DFT results

6H-ZnS (P63mc), Ag substituting for Zn (site 2 of 3), 1 in 18 by DFT-r2SCAN -> lattice parameter a 3.812 Å, unit cell dimension c 18.78 Å, average bond length at the dopant site (4 nearest neighbors) 2.472 Å, relative change in volume per atom 0.859 %
monoclinic ordered MoS1.75Se0.25 (Pm), As substituting for S (As_S) (site 2 of 7), 14.3% As doping by r2SCAN+rVV10 -> computed maximum bandgap in the neighbourhood of the Fermi energy 0.416 eV, computed occupied-unoccupied gap 0.000 eV
tetragonal ordered Mg0.6Zn0.4O (I4/mmm), In substituting for Mg (In_Mg) (site 1 of 2), 1 out of 15 by DFT-PBEsol -> substitution energy 4.54 eV
orthorhombic Cu2Y(100) (Imma), slab thickness = 4.2 Å by DFT-r2SCAN -> surface energy 1.52 J/m²
rhombohedral CoMnV2Sb2(11-20) (R3m), slab thickness = 6.2 Å by PET-OMat-S (machine-learned potential) -> surface energy 1.46 J/m²
tetragonal Hg2Mg(100) (I4/mmm), slab thickness = 5.9 Å by DFT-PBE -> work function φ 3.89 eV
trigonal Nb6CN2 (P-31m) by DFT-PBEsol (remark: doubtful: it includes the strain energy of another functional's geometry) -> ΔEf -1.01 eV atom⁻¹
CdCl2 (R-3m), sheet, 5 layers by DFT (LDA) -> electron affinity 4.87 eV